MACE-MPA-0 (machine-learned potential) run on Sn4CuCo2 in No. 166 finished: elastic constant C44 = 39.94 GPa, Poisson's ratio (Hill average) = 0.315, longitudinal speed of sound in a polycrystal = 4.135 km/s, transverse speed of sound in a polycrystal = 2.149 km/s, elastic Debye temperature = 268.9 K
r2SCAN+rVV10+SOC run on (001)-oriented Ti2Zr2N3 surface in No. 12, 10.2 Å film (remark: doubtful: it includes the strain energy of another functional's geometry) finished: surface energy = 2.37 J/m2
HSE06 hybrid DFT run on (101)-oriented Bi2SnGa2 surface in No. 139, 7.5 Å film finished: work function = 4.08 eV
r2SCAN+D3(BJ) run on InScY6N8 in No. 10, Si incorporated on the N sublattice (Si_N) (site 3 of 4), 1 in 16 finished: net spin moment of the cell = 1 μB, largest spin moment on one atom = 0.223 μB